Simulation summary

monoclinic ZrO2 (#14), chlorine on the oxygen site, charge 0, spin 1/2, on the O site with 3 Zr at a mean 2.09 Å, about C1 symmetry, nucleus: Zr with 6 O at 2.10 to 2.27 Å and 1 Cl at 2.44 Å, with the most spin
functional: DD-PBE0 on HSE06 geometries
remark: hardly checked against measurements for such a metal; much of the isotropic part may be the PAW potential's error; the isotropic part is numerically unsure by about 3 MHz; the orbital term is left out, and may be large; the isotropic part lacks core polarization
isotropic ⁹¹Zr hyperfine coupling a: 66.2 MHz